Computed values

| compound | case | method | remark | energy of the electron valley a fraction 0.21 from Γ toward Z, referenced to the CBM, undoped host [eV] | Δ(E_valley − E_CBM) on doping for the conduction valley at fraction 0.21 from Γ toward Z [eV] | energy of the conduction valley at R relative to the band edge in the undoped host [eV] | change on doping of the conduction-band valley energy at R relative to EC [eV] |
|---|---|---|---|---|---|---|---|
| P-4m2 InAlP2 doped with 1.4×10²¹ cm⁻³ Mg (12.5% of the Al sites) | ordered alloy supercell, periodic charge-neutral doping, pristine r2SCAN lattice constants, SOC not included | LAK on r²SCAN geometries | not checked against measurements | 0.137 | 0.018 | 0.324 | -0.033 |